Computed values

copper interstitial in amorphous La<sub>2</sub>Hf<sub>2</sub>O<sub>7</sub>, charge 0 e, most stable site in each amorphous cell, cell-averaged by DD-PBE0 on r2SCAN geometries (remark: not checked against measurements; a learned potential made the glass; charge or spin leaves the guest in some cells) -> E<sub>sol</sub> vs. isolated Cu atom -0.74 eV
amorphous Al<sub>2</sub>O<sub>3</sub> film on amorphous In<sub>3</sub>GaZn<sub>2</sub>O<sub>8</sub>, O atom (bonded to 1 H at 0.98 Å, 1 Zn at 1.97 Å and 1 In at 2.14 Å; bonded to the added H; 1.7 Å into the amorphous In3GaZn2O8 from the interface) at an O vacancy with added 2 H (charge +2; 2.0 Å into the amorphous In3GaZn2O8 from the interface) in a stack by HSE06 ΔSCF (remark: atoms' shifts narrowly missed their lab check; one small model of the interface; includes a wider rearrangement of the stack; the passivant doesn't stay bonded at the defect) -> ΔBE(O 1s) vs. the interior mean of defect-free amorphous In<sub>3</sub>GaZn<sub>2</sub>O<sub>8</sub> 1.40 eV
vapor-phase SnF<sub>2</sub>(OH) splitting into neutral SnF<sub>2</sub> and OH fragments by r2SCAN-D4//ωB97X-D3(BJ) (remark: not checked against measurements) -> dissociation energy at 0 K 1.72 eV
substitutional Cl on the Al site at the Al3Sc(111)/Ti(0001) coincidence interface, one solute atom per 0.87 nm², matched at 1:4 surface cells, rotated by 0°, Ti strained by -1.6% and -1.6% by r2SCAN (remark: this method missed its lab check; an idealized interface, with no sites tried inside the Ti; the conductor would break within itself first) -> change in ideal work of separation per segregant atom, Rice-Wang thermodynamic model, segregant on the Ti fracture surface (negative if embrittling) -2.76 eV, change in work of separation per area for cleavage that leaves the solute on titanium -0.51 J/m²
(101) surface of α-cristobalite SiO<sub>2</sub> with 4.9 F/nm², etch step (*O)SiF3 + H(g) → *O• + SiHF3(g) (H• breaking the last Si-O back bond, from the Si side; once the site has reacted with 2 HF), 1.63 nm² slab cell by transition-state theory on r2SCAN+rVV10 (remark: this method missed its lab check on barriers; semilocal DFT tends to lower or remove radicals' barriers) -> base-10 logarithm of the forward rate per unoccupied site in s⁻¹, from the gas at 1 Torr, 25 °C -30.5, base-10 logarithm of the forward rate per unoccupied site in s⁻¹, from the gas at 1 Torr, 250 °C -15.3, base-10 logarithm of the forward rate per unoccupied site in s⁻¹, from the gas at 1 Torr, 600 °C -7.3
gas-phase EI fragmentation POI<sub>2</sub> + e⁻ → [PI<sub>2</sub>]⁺ + O + 2e⁻ by ωB97M-V//ωB97X-D3(BJ) (remark: not checked against measurements) -> thermochemical threshold at 0 K 12.97 eV
vapor-phase elimination of atomic S from MoSCl<sub>4</sub> to give MoCl<sub>4</sub> by B2GP-PLYP-D3(BJ)//ωB97X-D3(BJ) (remark: not checked against measurements) -> dissociation energy at 0 K 3.39 eV
single Ru atom on free-standing ML h-BN with an N-rich 5-7 tilt grain boundary (N-N bonds, misorientation 21.8°), deposited from above, final relaxed position by r2SCAN+rVV10 -> Bader charge of Ru 0.21 e, Hirshfeld spin moment of Ru 1.83 μ_B, total magnetization 2 μ_B, distance of closest approach between Ru and B atoms 2.24 Å, distance of closest approach between Ru and N atoms 2.30 Å
clean silver (111) surface, ordered monolayer of the carboxylic acid C19H38O2 (R-COOH → RCOO* + ½ H2, R = octadecyl), 4.63 × 10¹⁴ molecules/cm², 1 per cell by rev-vdW-DF2 (remark: this kind of calculation missed its lab check) -> z<sub>max</sub>(molecules) − z<sub>max</sub>(uncoated surface), excluding H atoms 21.1 Å
wurtzite-type GaN with scandium substituted on 8.33% of the cation sites, (0001) film, -1% biaxial strain, Ga<sub>44</sub>Sc<sub>4</sub>N<sub>48</sub> SQS cell, homogeneous polarization switching via the h-BN-like structure by LDA (remark: not checked against measurements) -> barrier height for polarization switching 569.9 meV per formula unit, energy of the switched state relative to the initial state, with the dopant sites unchanged -0.1 meV per formula unit
OH-terminated a-WO<sub>3</sub> (4.1 OH/nm²) as a model for tungsten native oxide, MoCl5 adsorbed on a full inhibitor layer of bis(dimethylamino)dimethylsilane (bound by SiMe2(NMe2)2 + 2 H* → SiC4H13N* + C2H7N; 2.0 per nm²), in-plane cell area 1.46 nm² by r2SCAN+rVV10 (remark: not checked against measurements; one patch of a glass that a learned potential made; other bonds change too) -> energy change on adsorption of the intact molecule (negative if bound) -0.68 eV
third intermediate in the aqueous cleavage of the Si-N bond of Si(NH2)F2-N(SiH3)2 (a cluster model of silicon nitride) by HF, 3 further explicit waters, etchant at 1 mol/L, associative path; at this point: adduct by ωB97M-V/SMD//B3LYP-D4 -> Wiberg bond order (WBO) of the silicon–nitrogen bond to the leaving group 0.44, IAO charge on the central Si atom 1.91 e, intrinsic atomic orbital (IAO) charge of the departing nitrogen -1.09 e, WBI(Si–O, new bond) 0.59
O vacancy decorated with 2 H near the interface of amorphous SiO<sub>2</sub> on amorphous InGaZnO<sub>4</sub> (model no. 2), d<sub>int</sub> = 1.7 Å (in a-SiO<sub>2</sub>, from interface #1) by HISS (remark: one site in one model; the passivant doesn't stay bonded at the defect; includes a wider rearrangement of the stack; an unsure charge correction; its depth differs with its charge; the same calculation in HSE06 missed its lab check) -> E<sub>t</sub> − E<sub>v</sub> (+4/0), a-InGaZnO<sub>4</sub> 2.85 eV
chlorine substituting for oxygen in amorphous InGaZnO<sub>4</sub> with a low density of 5.24 g/cm³, 4-fold O site, pre-defect distances 2.02/2.04 Å to Zn and 2.22/2.23 Å to In by HSE06 (remark: a learned potential made the glass; not checked against measurements; one site in one model) -> ΔE for filling V_O with ½Cl<sub>2</sub> (q = 0 → +1, E<sub>F</sub> = E<sub>CBM</sub>, negative if favorable) -2.65 eV, ΔE for filling V_O with ½Cl<sub>2</sub> (q = +2 → +1, E<sub>F</sub> = E<sub>CBM</sub>, negative if favorable) -2.85 eV
Ti(CH<sub>3</sub>)Cl<sub>3</sub>* + AlH<sub>2</sub>* ⟶ Ti(CH<sub>3</sub>)Cl<sub>2</sub>* + AlH<sub>2</sub>Cl* step at the Al-terminated γ-TiAl (110) slab by harmonic transition-state theory on rev-vdW-DF2 (remark: this method missed its lab check on barriers; a bond is so stretched that an adsorbate may be little more than its pieces) -> lg(k<sub>rev</sub>/s⁻¹) at 300 °C, site-normalised, unit coverages 9.1
monoclinic ordered Sc<sub>0.125</sub>Al<sub>0.875</sub>N in Cm, Ru<sub>Al</sub>, atomically ordered alloy, substitution at the 2a Wyckoff site, 4 neighbouring N atoms, average site–N distance 1.91 Å by r2SCAN with HSE06 band edges (remark: less sure for a partly filled d or f shell; the host's gap may be too narrow) -> double donor level (+2/+1) above E<sub>v</sub> 1.36 eV, double donor level (+2/+1) below E<sub>c</sub> 3.98 eV, donor level (+1/0) above E<sub>v</sub> 2.75 eV, donor level (+1/0) below E<sub>c</sub> 2.60 eV, acceptor level (0/-1) above E<sub>v</sub> 3.56 eV, acceptor level (0/-1) below E<sub>c</sub> 1.78 eV